Relaxed structures from a DFT study of a Ge dangling bond (backed by three Ge) near the interface of GeO2 on Ge(001)

They can include metastable forms and reference structures, such as a clean host or a free molecule. Learned potentials proposed many of the starting structures, and made any amorphous part.

A reaction's end (Ge124H7O64, net moment 1 μB), relaxed in r2SCAN:
195
Lattice="11.3532 0 0 0 11.3532 0 0.4811 -0.3806 28.5721" pbc="T T T"
O 1.744 4.186 0.025
O 5.069 4.748 0.12
H 4.338 9.293 0.067
O 5.822 0.477 0.593
O 8.62 8.233 0.777
O 3.488 2.526 0.952
Ge 7.218 1.34 1.301
Ge 2.029 7.414 1.284
Ge 9.8 9.47 1.333
Ge 2.047 1.609 1.491
Ge 4.351 3.974 1.547
Ge 10.241 4.346 1.485
Ge 3.879 9.147 1.5
Ge 7.491 7.109 1.642
Ge 0.244 2.759 2.74
Ge 2.954 5.588 2.711
Ge 0.218 8.379 2.684
Ge 8.633 11.188 2.652
Ge 3.069 11.127 2.754
Ge 5.984 2.77 2.868
Ge 5.766 8.334 2.854
Ge 8.803 5.584 2.986
Ge 10.122 1.254 4.083
Ge 4.529 1.233 4.167
Ge 1.587 4.187 4.209
Ge 1.555 9.836 4.191
Ge 7.217 9.847 4.171
Ge 7.337 4.15 4.327
Ge 4.421 6.865 4.254
Ge 10.243 7.024 4.278
Ge 3.058 2.704 5.54
Ge 8.771 2.671 5.614
Ge 3.004 8.378 5.593
Ge 8.702 8.441 5.574
Ge 0.146 11.235 5.604
Ge 5.853 5.522 5.702
Ge 0.234 5.569 5.7
Ge 5.887 11.236 5.671
Ge 1.602 1.317 6.979
Ge 7.296 7.01 7.016
Ge 4.434 9.798 7.025
Ge 7.324 1.295 7.063
Ge 4.433 4.085 7.07
Ge 10.145 4.122 7.053
Ge 1.64 6.984 7.093
Ge 10.092 9.829 7.055
Ge 3.008 -0.111 8.403
Ge 8.698 5.568 8.418
Ge 8.708 -0.114 8.506
Ge 0.219 2.716 8.46
Ge 5.881 2.697 8.47
Ge 3.044 5.543 8.495
Ge 0.174 8.397 8.46
Ge 5.87 8.401 8.455
Ge 7.29 4.167 9.85
Ge 1.614 9.825 9.845
Ge 4.422 1.284 9.854
Ge 10.154 1.309 9.897
Ge 1.61 4.127 9.912
Ge 4.475 6.976 9.895
Ge 10.099 6.967 9.871
Ge 7.265 9.819 9.907
Ge 0.222 -0.136 11.291
Ge 5.8 -0.125 11.295
Ge 3.047 2.705 11.317
Ge 8.729 2.782 11.257
Ge 5.875 5.54 11.309
Ge 11.519 5.557 11.294
Ge 3.041 8.428 11.272
Ge 8.688 8.384 11.309
Ge 7.223 1.391 12.584
Ge 1.648 1.25 12.733
Ge 4.446 4.146 12.75
Ge 1.606 7.005 12.654
Ge 7.259 6.965 12.738
Ge 10.149 9.802 12.695
Ge 10.124 4.155 12.757
Ge 4.403 9.828 12.782
Ge 8.645 -0.04 13.895
Ge 11.589 2.68 14.097
Ge 2.985 5.598 14.097
Ge 0.245 8.382 14.147
Ge 5.874 2.719 14.159
Ge 8.702 5.601 14.176
Ge 5.804 8.363 14.159
Ge 3.011 -0.121 14.288
Ge 7.332 9.861 15.325
Ge 10.079 1.242 15.383
Ge 1.642 4.118 15.505
Ge 7.279 4.168 15.58
Ge 4.291 7.018 15.63
Ge 10.195 6.963 15.592
Ge 4.54 1.263 15.665
Ge 1.568 9.779 15.743
Ge 9.181 8.953 16.593
Ge 8.959 2.875 16.794
Ge 10.905 10.776 16.754
Ge 3.351 3.036 16.926
Ge 11.368 5.256 16.914
Ge 5.656 5.459 16.898
Ge 6.041 11.125 16.915
O 10.127 4.068 17.34
Ge 2.965 8.401 17.287
O 4.506 4.253 17.539
H 6.928 0.615 17.826
O 6.403 6.431 18.197
O 8.401 8.857 18.2
O 8.454 2.14 18.335
H 0.601 5.618 18.259
O 10.81 0.185 18.376
O 2.536 2.467 18.398
Ge 4.709 9.725 18.4
O 2.103 7.436 18.585
O 10.68 7.523 19.322
O 3.947 11.073 19.269
O 6.73 3.89 19.559
Ge 9.203 8.425 19.688
O 5.512 8.743 19.654
O 1.121 9.76 19.671
Ge 8.231 2.997 19.831
Ge 6.373 7.226 19.759
Ge 0.962 8.023 19.79
Ge 11.094 10.813 19.932
Ge 2.613 2.976 20.065
O 9.625 3.973 20.18
O 3.836 4.199 20.293
O 1.119 3.769 20.462
O 7.97 7.485 20.471
O 9.737 9.864 20.543
Ge 5.503 4.414 20.715
Ge 3.95 0.223 20.928
O 11.538 0.736 21.005
O 5.664 6.139 20.954
O 2.879 1.586 21.085
O 8.018 1.898 21.172
Ge 10.955 3.897 21.304
O 5.584 0.665 21.37
O 1.228 7.622 21.472
O 3.432 10.25 21.93
O 10.854 5.457 22.032
Ge 6.544 1.91 22.121
O 5.856 3.522 22.179
O 10.723 2.773 22.619
O 5.602 8.43 22.573
Ge 11.264 1.115 22.689
Ge 11.73 6.758 22.748
Ge 4.351 9.507 23.211
O 10.094 -0.013 23.265
O 3.39 2.905 23.619
O 7.637 6.426 23.624
O 10.387 7.584 23.57
Ge 6.044 7.167 23.73
O 1.291 1.043 23.767
O 6.926 1.547 23.767
O 4.602 6.127 23.916
O 1.637 6.264 23.855
H 3.913 3.631 23.982
O 3.174 8.62 24.154
O 4.964 10.829 24.184
Ge 9.166 6.726 24.525
Ge 3.123 6.913 24.537
Ge 2.108 2.319 24.64
O 7.878 10.367 24.556
Ge 6.512 0.103 24.651
Ge 9.46 -0.246 24.887
O 1.047 3.663 24.976
O 9.951 5.212 24.958
O 5.972 8.19 25.164
H 9.391 1.033 25.693
O 10.336 9.822 25.656
Ge 11.121 4.355 25.927
O 8.685 7.58 25.984
O 2.834 1.669 26.107
O 6.414 0.661 26.307
O 3.022 6.565 26.254
O 1.6 10.428 26.346
Ge 7.05 7.97 26.506
O 10.349 3.004 26.743
O 0.56 7.871 26.763
Ge 11.53 9.559 26.87
Ge 2.679 0.219 27.074
O 0.561 5.282 27.214
O 6.361 6.574 27.29
Ge 1.681 6.687 27.411
O 4.185 10.74 27.411
O 6.895 9.421 27.466
O 8.163 4.376 27.631
Ge 5.93 10.903 27.558
H 2.764 3.253 28.019
H 1.53 4.186 28.027
Ge 9.351 3.198 28.197
Ge 6.969 5.393 28.44
O 1.846 0.66 28.541
O 8.562 1.631 28.466
O 10.923 9.927 28.473

A reaction's end (Ge124H7O64, net moment 1 μB), relaxed in r2SCAN:
195
Lattice="11.3532 0 0 0 11.3532 0 0.4811 -0.3806 28.5721" pbc="T T T"
O 4.923 4.905 0.141
H 4.382 9.309 0.092
H 0.181 5.298 0.152
O 5.783 0.562 0.589
O 3.142 2.824 0.844
O 8.542 8.257 0.801
O 11.357 5.444 1.111
Ge 7.213 1.345 1.319
Ge 2.044 7.447 1.297
Ge 9.764 9.466 1.326
Ge 1.965 1.632 1.465
Ge 4.251 4.037 1.534
Ge 3.873 9.171 1.509
Ge 10.105 4.268 1.627
Ge 7.443 7.098 1.655
Ge 0.203 8.389 2.658
Ge 3.062 11.174 2.729
Ge 8.597 11.17 2.671
Ge 0.158 2.675 2.808
Ge 5.915 2.791 2.822
Ge 2.916 5.633 2.768
Ge 5.731 8.335 2.873
Ge 8.714 5.604 3.069
Ge 10.052 1.216 4.143
Ge 4.495 1.261 4.167
Ge 1.526 4.183 4.201
Ge 7.184 9.838 4.186
Ge 1.519 9.873 4.161
Ge 7.24 4.155 4.343
Ge 4.386 6.892 4.291
Ge 10.227 7.043 4.276
Ge 3.014 2.722 5.54
Ge 8.697 2.676 5.625
Ge 2.957 8.414 5.592
Ge 8.68 8.446 5.585
Ge 0.11 11.225 5.628
Ge 5.797 5.535 5.736
Ge 0.191 5.569 5.703
Ge 5.851 11.246 5.667
Ge 1.568 1.324 6.98
Ge 7.269 7.015 7.023
Ge 4.396 9.814 7.027
Ge 7.277 1.295 7.078
Ge 4.383 4.09 7.087
Ge 10.094 4.127 7.05
Ge 1.603 6.993 7.087
Ge 10.064 9.823 7.076
Ge 2.975 -0.099 8.409
Ge 8.663 5.572 8.428
Ge 8.675 -0.111 8.513
Ge 0.179 2.723 8.453
Ge 5.84 2.701 8.48
Ge 3.003 5.556 8.501
Ge 0.144 8.392 8.472
Ge 5.838 8.412 8.452
Ge 1.587 9.827 9.845
Ge 4.387 1.289 9.864
Ge 10.125 1.313 9.897
Ge 1.572 4.132 9.91
Ge 7.258 4.168 9.854
Ge 4.448 6.982 9.893
Ge 10.069 6.965 9.88
Ge 7.235 9.822 9.911
Ge 0.197 -0.133 11.288
Ge 5.772 -0.122 11.298
Ge 3.014 2.712 11.318
Ge 8.701 2.783 11.259
Ge 5.848 5.545 11.308
Ge 11.489 5.557 11.299
Ge 3.019 8.433 11.272
Ge 8.66 8.386 11.312
Ge 7.198 1.391 12.586
Ge 1.585 7.004 12.647
Ge 1.623 1.25 12.732
Ge 4.42 4.15 12.748
Ge 7.235 6.964 12.739
Ge 10.128 9.805 12.691
Ge 10.099 4.153 12.759
Ge 4.381 9.829 12.784
Ge 8.626 -0.038 13.892
Ge 11.567 2.679 14.096
Ge 2.965 5.602 14.094
Ge 11.583 8.382 14.136
Ge 5.851 2.723 14.157
Ge 8.68 5.599 14.175
Ge 5.784 8.364 14.159
Ge 2.992 -0.12 14.287
Ge 7.321 9.855 15.318
Ge 10.06 1.24 15.381
Ge 1.629 4.115 15.498
Ge 7.261 4.166 15.581
Ge 4.275 7.017 15.628
Ge 10.184 6.958 15.577
Ge 4.524 1.263 15.664
Ge 1.558 9.77 15.737
Ge 9.171 8.941 16.582
Ge 10.891 10.761 16.732
Ge 8.948 2.876 16.794
Ge 6.038 -0.225 16.901
Ge 3.338 3.037 16.925
Ge 11.359 5.258 16.903
Ge 5.642 5.461 16.896
O 10.109 4.081 17.329
Ge 2.959 8.398 17.29
O 4.496 4.251 17.536
H 6.924 0.62 17.814
H 0.593 5.621 18.247
O 6.377 6.45 18.187
O 8.413 8.829 18.196
O 10.808 0.156 18.356
O 8.467 2.159 18.35
O 2.515 2.485 18.397
Ge 4.711 9.732 18.389
O 2.11 7.419 18.585
O 3.972 -0.243 19.232
O 10.69 7.486 19.354
O 6.748 3.924 19.567
Ge 9.211 8.397 19.686
O 5.518 8.762 19.65
O 1.124 9.729 19.677
Ge 8.256 3.04 19.835
Ge 6.365 7.236 19.755
Ge 0.975 7.992 19.803
Ge 11.094 10.785 19.911
Ge 2.618 2.985 20.066
O 9.641 4.033 20.188
O 3.852 4.195 20.294
O 1.132 3.787 20.479
O 7.968 7.467 20.465
O 9.738 9.843 20.532
Ge 5.513 4.428 20.725
Ge 3.99 0.253 20.893
O 5.648 6.155 20.949
O 11.536 0.722 20.962
O 2.887 1.587 21.073
O 8.055 1.937 21.174
O 5.619 0.717 21.329
Ge 10.965 3.904 21.319
O 1.275 7.571 21.475
O 3.523 10.243 21.865
Ge 6.581 1.935 22.119
O 10.898 5.422 22.138
O 5.883 3.543 22.191
Ge 11.257 1.09 22.646
O 10.691 2.736 22.579
O 5.729 8.45 22.567
Ge 0.455 6.734 22.788
O 10.076 -0.019 23.239
Ge 4.447 9.525 23.152
O 3.403 2.861 23.621
O 10.49 7.583 23.624
O 1.309 0.977 23.683
O 7.743 6.456 23.692
O 6.987 1.55 23.756
Ge 6.151 7.207 23.756
O 4.709 6.166 23.927
O 1.738 6.257 23.888
H 3.939 3.547 24.036
O 3.24 8.647 24.057
O 5.031 10.849 24.136
Ge 3.226 6.964 24.515
Ge 2.102 2.239 24.598
Ge 9.267 6.761 24.606
O 7.93 10.377 24.622
Ge 6.565 0.118 24.653
Ge 9.532 -0.261 24.889
O 0.949 3.523 24.862
O 10.05 5.279 25.135
O 6.049 8.25 25.174
O 10.466 9.797 25.572
H 9.522 1.004 25.722
O 2.795 1.546 26.044
Ge 11.256 4.336 25.977
O 8.754 7.653 26.037
O 6.414 0.683 26.303
O 3.161 6.778 26.255
Ge 7.104 8.02 26.534
O 1.695 10.216 26.463
O 10.413 3.068 26.855
O 0.491 7.742 26.861
Ge 11.531 9.459 26.884
Ge 2.654 0.166 27.091
O 0.986 5.131 27.134
O 6.413 6.598 27.265
Ge 1.819 6.706 27.398
O 6.913 9.46 27.508
O 4.192 10.771 27.464
Ge 5.932 10.935 27.562
O 7.978 4.217 27.653
H 9.873 5.992 28.117
Ge 9.31 3.213 28.231
Ge 6.92 5.395 28.439
O 10.825 9.898 28.427
O 1.774 0.643 28.525
O 8.64 1.594 28.521

A reaction's end (Ge124H7O64, net moment 1 μB), relaxed in r2SCAN:
195
Lattice="11.3532 0 0 0 11.3532 0 0.4811 -0.3806 28.5721" pbc="T T T"
O 1.747 4.182 0.017
O 5.067 4.748 0.118
H 4.335 9.295 0.067
O 5.821 0.477 0.592
O 8.62 8.232 0.776
O 3.488 2.524 0.953
Ge 7.217 1.34 1.301
Ge 2.027 7.415 1.284
Ge 9.8 9.469 1.334
Ge 2.046 1.609 1.49
Ge 4.348 3.974 1.545
Ge 10.24 4.347 1.485
Ge 3.877 9.147 1.5
Ge 7.491 7.109 1.641
Ge 0.243 2.759 2.74
Ge 2.952 5.588 2.71
Ge 0.217 8.378 2.686
Ge 8.632 11.188 2.651
Ge 3.066 11.127 2.754
Ge 5.982 2.771 2.867
Ge 5.766 8.334 2.853
Ge 8.803 5.584 2.986
Ge 10.122 1.253 4.082
Ge 4.528 1.233 4.167
Ge 1.587 4.186 4.209
Ge 1.555 9.835 4.191
Ge 7.216 9.846 4.171
Ge 7.336 4.149 4.327
Ge 4.42 6.864 4.253
Ge 10.242 7.022 4.279
Ge 3.057 2.703 5.54
Ge 8.77 2.67 5.614
Ge 3.003 8.377 5.593
Ge 8.701 8.44 5.575
Ge 0.145 11.235 5.604
Ge 5.852 5.522 5.701
Ge 0.233 5.567 5.7
Ge 5.887 11.236 5.67
Ge 1.601 1.317 6.979
Ge 7.295 7.01 7.016
Ge 4.433 9.798 7.024
Ge 7.323 1.295 7.063
Ge 4.432 4.085 7.07
Ge 10.144 4.121 7.053
Ge 1.639 6.983 7.093
Ge 10.092 9.828 7.055
Ge 3.007 -0.112 8.403
Ge 8.697 5.568 8.418
Ge 8.707 -0.114 8.506
Ge 0.218 2.716 8.46
Ge 5.881 2.697 8.47
Ge 3.043 5.543 8.496
Ge 0.174 8.397 8.46
Ge 5.869 8.401 8.455
Ge 7.289 4.167 9.85
Ge 1.613 9.825 9.845
Ge 4.421 1.284 9.854
Ge 10.153 1.308 9.897
Ge 1.61 4.127 9.912
Ge 4.475 6.975 9.895
Ge 10.099 6.966 9.871
Ge 7.265 9.819 9.907
Ge 0.222 -0.136 11.291
Ge 5.799 -0.126 11.295
Ge 3.046 2.704 11.317
Ge 8.728 2.782 11.258
Ge 5.875 5.54 11.309
Ge 11.519 5.557 11.294
Ge 3.041 8.427 11.273
Ge 8.688 8.383 11.309
Ge 7.223 1.391 12.585
Ge 1.647 1.25 12.733
Ge 4.445 4.146 12.75
Ge 1.606 7.005 12.655
Ge 7.259 6.965 12.738
Ge 10.149 9.802 12.695
Ge 10.124 4.155 12.757
Ge 4.403 9.828 12.782
Ge 8.645 -0.039 13.895
Ge 11.589 2.68 14.098
Ge 2.985 5.598 14.097
Ge 0.245 8.382 14.147
Ge 5.874 2.719 14.159
Ge 8.702 5.601 14.177
Ge 5.804 8.363 14.16
Ge 3.011 -0.121 14.288
Ge 7.332 9.861 15.325
Ge 10.078 1.242 15.383
Ge 1.642 4.119 15.505
Ge 7.278 4.168 15.58
Ge 4.29 7.018 15.631
Ge 10.194 6.963 15.592
Ge 4.539 1.264 15.666
Ge 1.568 9.779 15.743
Ge 9.181 8.953 16.594
Ge 8.959 2.875 16.794
Ge 10.905 10.776 16.754
Ge 3.35 3.036 16.927
Ge 11.368 5.257 16.914
Ge 5.656 5.459 16.898
Ge 6.041 11.125 16.915
O 10.127 4.068 17.34
Ge 2.965 8.402 17.288
O 4.507 4.253 17.539
H 6.927 0.615 17.827
O 6.404 6.431 18.198
O 8.401 8.857 18.2
O 8.455 2.139 18.335
H 0.6 5.618 18.259
O 10.812 0.186 18.376
O 2.535 2.468 18.399
Ge 4.709 9.725 18.4
O 2.102 7.437 18.585
O 10.68 7.525 19.322
O 3.948 11.074 19.269
O 6.732 3.891 19.56
Ge 9.204 8.426 19.688
O 5.512 8.744 19.653
O 1.122 9.76 19.673
Ge 8.232 2.997 19.831
Ge 6.373 7.227 19.759
Ge 0.962 8.023 19.791
Ge 11.095 10.813 19.933
Ge 2.615 2.976 20.067
O 9.628 3.97 20.181
O 3.838 4.199 20.293
O 1.122 3.77 20.467
O 7.971 7.486 20.471
O 9.737 9.865 20.543
Ge 5.504 4.415 20.716
Ge 3.951 0.223 20.928
O 11.539 0.738 21.004
O 5.665 6.139 20.954
O 2.881 1.586 21.085
O 8.019 1.898 21.173
Ge 10.957 3.897 21.307
O 5.585 0.665 21.37
O 1.227 7.622 21.473
O 3.433 10.249 21.93
O 10.853 5.457 22.034
Ge 6.544 1.91 22.121
O 5.858 3.523 22.18
O 10.725 2.773 22.622
O 5.602 8.43 22.572
Ge 11.268 1.114 22.69
Ge 11.73 6.758 22.749
Ge 4.351 9.507 23.212
O 10.102 -0.018 23.266
O 3.391 2.909 23.62
O 7.638 6.426 23.624
O 10.388 7.584 23.571
Ge 6.045 7.166 23.729
O 1.296 1.045 23.768
O 6.926 1.548 23.767
O 4.603 6.126 23.916
O 1.639 6.263 23.855
H 3.912 3.637 23.98
O 3.175 8.619 24.156
O 4.964 10.828 24.184
Ge 9.167 6.726 24.526
Ge 3.124 6.912 24.538
Ge 2.111 2.322 24.641
O 7.88 10.368 24.553
Ge 6.513 0.103 24.65
Ge 9.46 -0.245 24.886
O 1.049 3.665 24.982
O 9.952 5.212 24.959
O 5.973 8.19 25.163
H 9.39 1.037 25.687
O 10.329 9.824 25.664
Ge 11.121 4.356 25.93
O 8.685 7.578 25.986
O 2.837 1.673 26.109
O 6.416 0.66 26.307
O 3.024 6.561 26.254
O 1.597 10.436 26.341
Ge 7.05 7.969 26.506
O 10.35 3.005 26.744
O 0.567 7.874 26.755
Ge 11.532 9.56 26.87
Ge 2.68 0.221 27.073
O 0.559 5.286 27.217
O 6.36 6.573 27.29
Ge 1.682 6.688 27.41
O 4.185 10.739 27.407
O 6.894 9.42 27.466
O 8.161 4.374 27.631
Ge 5.93 10.903 27.557
H 2.759 3.25 28.001
H 1.53 4.189 28.028
Ge 9.35 3.197 28.198
Ge 6.968 5.392 28.44
O 1.846 0.658 28.541
O 8.563 1.631 28.466
O 10.932 9.922 28.476

A reaction's end (Ge124H7O64, net moment 1 μB), relaxed in r2SCAN:
195
Lattice="11.3532 0 0 0 11.3532 0 0.4811 -0.3806 28.5721" pbc="T T T"
O 4.996 4.897 0.135
H 4.32 9.339 0.08
O 1.737 0.639 0.217
O 5.804 0.548 0.55
O 8.6 8.241 0.806
O 3.383 2.694 0.942
Ge 1.672 2.235 0.99
H 11.107 5.505 1.079
Ge 7.198 1.381 1.304
Ge 2.005 7.44 1.275
Ge 9.764 9.504 1.333
Ge 10.163 4.396 1.533
Ge 3.828 9.183 1.503
Ge 4.324 4.073 1.554
Ge 7.448 7.143 1.661
Ge 2.918 5.646 2.749
Ge 0.188 8.401 2.673
Ge 2.979 11.147 2.735
Ge 8.577 11.199 2.657
Ge 0.134 2.79 2.825
Ge 5.929 2.8 2.852
Ge 5.721 8.375 2.864
Ge 8.707 5.601 3.037
Ge 10.06 1.233 4.11
Ge 4.452 1.262 4.128
Ge 1.556 4.214 4.225
Ge 1.524 9.837 4.199
Ge 7.171 9.869 4.188
Ge 7.267 4.161 4.347
Ge 4.39 6.908 4.281
Ge 10.194 7.047 4.268
Ge 3.023 2.726 5.547
Ge 8.719 2.686 5.628
Ge 2.961 8.389 5.627
Ge 8.668 8.464 5.585
Ge 0.114 11.234 5.614
Ge 5.806 5.539 5.724
Ge 0.185 5.596 5.702
Ge 5.827 11.268 5.659
Ge 1.564 1.335 6.979
Ge 7.261 7.029 7.021
Ge 4.395 9.824 7.031
Ge 7.275 1.308 7.069
Ge 4.388 4.104 7.086
Ge 10.104 4.141 7.054
Ge 1.596 6.99 7.115
Ge 10.055 9.846 7.069
Ge 2.972 -0.088 8.41
Ge 8.663 5.587 8.425
Ge 8.668 -0.097 8.513
Ge 0.182 2.735 8.459
Ge 5.846 2.717 8.479
Ge 3.004 5.553 8.514
Ge 5.838 8.424 8.458
Ge 11.491 8.415 8.472
Ge 1.584 9.843 9.85
Ge 4.39 1.302 9.861
Ge 10.121 1.326 9.898
Ge 1.574 4.136 9.923
Ge 7.259 4.185 9.856
Ge 4.444 6.994 9.897
Ge 10.067 6.982 9.88
Ge 7.234 9.834 9.915
Ge 0.194 -0.117 11.293
Ge 5.771 -0.108 11.299
Ge 3.017 2.719 11.325
Ge 8.703 2.8 11.261
Ge 5.848 5.561 11.312
Ge 11.49 5.573 11.3
Ge 3.015 8.446 11.275
Ge 8.66 8.399 11.316
Ge 7.2 1.406 12.586
Ge 1.623 1.263 12.738
Ge 1.583 7.019 12.654
Ge 7.236 6.98 12.744
Ge 10.126 9.818 12.696
Ge 4.419 4.163 12.751
Ge 10.1 4.171 12.762
Ge 4.381 9.842 12.784
Ge 8.624 -0.024 13.896
Ge 11.57 2.697 14.099
Ge 2.964 5.615 14.1
Ge 11.581 8.398 14.144
Ge 5.854 2.738 14.156
Ge 8.682 5.617 14.18
Ge 5.786 8.381 14.162
Ge 2.991 -0.109 14.288
Ge 7.318 9.874 15.328
Ge 10.063 1.256 15.38
Ge 1.627 4.131 15.509
Ge 7.259 4.183 15.579
Ge 4.277 7.034 15.629
Ge 10.182 6.979 15.589
Ge 4.526 1.274 15.657
Ge 1.556 9.789 15.742
Ge 9.172 8.967 16.593
Ge 10.895 10.789 16.746
Ge 8.941 2.888 16.786
Ge 6.028 -0.211 16.913
Ge 3.347 3.045 16.918
Ge 11.353 5.272 16.914
Ge 5.645 5.479 16.899
O 10.095 4.098 17.324
Ge 2.958 8.412 17.286
O 4.504 4.261 17.529
H 6.912 0.638 17.823
O 6.377 6.463 18.197
O 8.408 8.864 18.205
O 8.459 2.16 18.336
H 0.579 5.621 18.263
O 10.818 0.193 18.369
O 2.558 2.462 18.396
Ge 4.7 9.744 18.402
O 2.103 7.42 18.567
O 3.948 -0.247 19.259
O 10.682 7.508 19.338
O 6.777 3.942 19.569
O 1.13 9.74 19.634
Ge 9.213 8.427 19.69
O 5.51 8.771 19.659
Ge 8.27 3.032 19.828
Ge 6.368 7.251 19.765
Ge 0.971 8.005 19.783
Ge 11.117 10.805 19.914
Ge 2.65 2.993 20.055
O 9.679 3.988 20.176
O 3.873 4.216 20.275
O 1.16 3.795 20.441
O 7.97 7.499 20.471
O 9.758 9.868 20.536
Ge 5.533 4.437 20.72
Ge 3.99 0.258 20.918
O 11.604 0.715 20.983
O 5.667 6.162 20.961
O 2.927 1.626 21.103
O 8.062 1.936 21.17
O 5.633 0.698 21.323
Ge 11.006 3.9 21.303
O 1.269 7.613 21.46
O 3.488 10.27 21.906
Ge 6.584 1.929 22.109
O 10.913 5.446 22.059
O 5.872 3.532 22.179
O 10.804 2.756 22.603
O 5.666 8.446 22.574
Ge 11.313 1.089 22.665
Ge 0.436 6.758 22.755
O 10.101 -0.003 23.221
Ge 4.415 9.538 23.186
O 10.448 7.593 23.564
O 7.003 1.556 23.742
O 7.694 6.448 23.656
O 1.321 0.94 23.763
O 3.515 2.691 23.804
Ge 6.11 7.212 23.764
O 1.706 6.284 23.867
O 4.666 6.184 23.982
H 3.959 3.477 24.145
O 3.224 8.671 24.126
O 5.039 10.875 24.127
Ge 9.241 6.731 24.536
Ge 6.59 0.114 24.627
Ge 3.173 6.978 24.556
O 7.947 10.362 24.551
Ge 2.118 2.176 24.706
Ge 9.53 -0.25 24.863
O 10.043 5.225 24.95
O 1.067 3.542 24.963
O 6.071 8.276 25.17
O 10.477 9.832 25.573
H 9.479 1.016 25.69
Ge 11.188 4.325 25.923
O 8.777 7.602 25.992
O 6.532 0.673 26.285
O 2.658 1.516 26.254
O 3.036 6.738 26.285
Ge 7.146 8.009 26.509
O 1.707 10.155 26.505
O 10.287 3.037 26.706
Ge 11.498 9.49 26.918
O 11.74 7.775 26.955
Ge 2.771 0.004 27.142
O 0.724 5.204 27.142
O 6.411 6.613 27.247
O 4.344 10.605 27.179
Ge 1.672 6.663 27.418
O 7.037 9.441 27.505
Ge 6.038 10.899 27.518
H 1.856 2.963 27.582
O 8.099 4.359 27.665
Ge 9.362 3.245 28.195
O 1.378 2.955 28.422
Ge 6.955 5.448 28.44
O 10.79 9.989 28.444
O 8.624 1.666 28.528
